Simulation summary

Q: What does SOGGA give for Pt1 Si2 (Fm-3m)?
A: The density of states within about 0.4 eV of the Fermi level is 0.314 states/eV per atom and the highest zone-centre vibration of the computed cell is 418.0 cm⁻¹.

Task: estimate the HSE12s result for Nb1 Ru2 Ta2 W1 (Cmmm).
Answer: density of states within about 0.2 eV of the Fermi level 0.358 states/eV per atom

Q: What does r2SCAN give for YIn3GaN5 (R3m)?
A: The mean electron mass is 0.11 electron masses.

Task: estimate the optB88-vdW result for TiNbRu3Al (Amm2).
Answer: energy of formation -0.6 eV per atom

Q: What does SOGGA give for B20 RuGe (-3% uniaxial strain along [001])?
A: The lowest optical phonon at the zone centre (negative if imaginary) is 115.5 cm⁻¹.

Q: What does PBEsol give for In2 O7 Ti2 (C2/m) (-2% biaxial strain in the (001) plane)?
A: The lowest optical phonon at the zone centre (negative if imaginary) is 89.81 cm⁻¹.

Task: estimate the GLLB-SC result for Hg1 Mg2 Se8 Zn5 (P3m1) (-1.5% uniaxial strain along [11-20]).
Answer: computed band gap 1.4 eV

Task: estimate the HSE06 result for B2 Fe1 Ru1 (Imm2).
Answer: computed band gap 0.0 eV

Task: estimate the RS-DDH result for Cd3 Mg3 Se2 Te4 (P3m1) (+1% biaxial strain in the (0001) plane, other dimensions held).
Answer: computed band gap 2.0 eV

Task: estimate the MACE-MPA-0 (machine-learned potential) result for Mn8B3C (P422).
Answer: energy of formation -0.3 eV per atom

Task: estimate the r2SCAN result for Co4 Fe3 Ge1 (P4/mmm).
Answer: lattice constant a 4.027 Å, lattice constant c 5.705 Å, density 8.541 g/cm³, mean distance to the nearest neighbour 2.460 Å, shortest distance from Fe to its first shell of neighbours 2.453 Å and longest distance from Fe to its first shell of neighbours 2.482 Å

Task: estimate the DD-PBE0 result for Br1 F1 Sn1 (C2/m) (at 6 GPa).
Answer: computed band gap 2.9 eV

Q: What does r²SCAN+D3(BJ) give for Cu1 Sc1 Se2 (P-421m)?
A: The lowest optical phonon at the zone centre (negative if imaginary) is 73.93 cm⁻¹.

Task: estimate the HSE06 result for As2 Ba2 Mg2 O1 (P63/mmc).
Answer: computed band gap 1.8 eV

Q: What does PBEsol give for Ca1 Os1 Pt1 Si2 (I-4m2)?
A: The elastic constant C33 is 236.4 GPa, the elastic constant C44 is 80.74 GPa, the Poisson's ratio (Hill average) is 0.247, the longitudinal speed of sound in a polycrystal is 5.322 km/s, the transverse speed of sound in a polycrystal is 3.085 km/s and the elastic Debye temperature is 398.9 K.

Q: What does PBEsol give for AgAlSO5 (C2/c)?
A: The energy of formation is -1.6 eV per atom.